DFT results

1. lithium tetraselenophosphate (Pmn2$_{1}$): r2SCAN+rVV10 with the gap of HSE06, with independent particles k$_{film}$(193 nm) 0.90, refractive index n of the film at 193 nm 2.02
2. KNaSn$_{2}$Sb$_{2}$ (P3m1): r2SCAN+rVV10 ρ$_{calc}$ 4.48 g/cm3, formation energy ΔE$_{cp}$ relative to the most competing phases 1 meV/atom, cohesive energy of the solid 2.80 eV per atom
3. aluminum perrhenate (R3c): r2SCANh volume 16.9 Å3/atom
4. (010)-oriented PtSnTe surface (Pca2$_{1}$): r2SCAN+rVV10 surface energy σ 0.74 J m⁻²
5. gamma-molybdenum monocarbide (P$\bar{6}$m2), wavelength: 1240, thickness: 10: r2SCAN, for the best-conducting or the mean polarisation (remark: above a zero of ε1 at 0.84 eV that is too damped to count) lowest plasmon energy (best-conducting or mean polarization) 14.92 eV
6. LTT La$_{2}$NiO$_{4}$, double counting: fixed, bands: r2scan, kelvin: 600, wavelength: 633: r2SCAN+DMFT at 600 K with no U on the anions and a fixed double counting DMFT-calculated reflectivity R at λ = 633 nm 14 %, α$_{DMFT}$(λ = 633 nm) 2.0 per μm, optical absorption edge of the insulator at α = 5 μm⁻¹ from dynamical mean-field theory 1.4 eV, DMFT solar absorptance of an insulating film 200 nm thick 56 %
7. ordered Hf$_{0.5}$Zr$_{0.5}$Au$_{2}$ (P4/mmm): r²SCAN enthalpy of formation -0.62 eV per atom
8. HgZn$_{2}$Sb$_{3}$ (Pbca): r²SCAN volume 26.1 Å3/atom
9. Cs$_{2}$BaW$_{2}$O$_{8}$ (R$\bar{3}$m): r²SCAN B$_{0}$ 35 GPa
10. ZrMoTe$_{2}$S$_{2}$ (P$\bar{3}$m1), temperature: 300, bands: hse06, doping: 20: Boltzmann transport with scattering in proportion to the density of states (r2SCAN's bands fitted to HSE06's, with spin-orbit coupling) S (n-type, 10²⁰ cm⁻³, 300 K, τ ∝ 1/DOS) -79 μV K⁻¹, thermoelectric power for 10²⁰ holes/cm³ at room temperature in the DOS scattering model 17 μV K⁻¹
11. SiSe$_{4}$ (I$\bar{4}$2d): r2SCAN+rVV10 enthalpy of formation -0.19 eV per atom
12. Bi$_{2}$CdSe$_{4}$ (Fd$\bar{3}$m): r²SCAN ρ$_{calc}$ 6.58 g/cm3, formation energy ΔE$_{cp}$ relative to the most competing phases 38 meV/atom, cohesive energy of the solid 2.74 eV per atom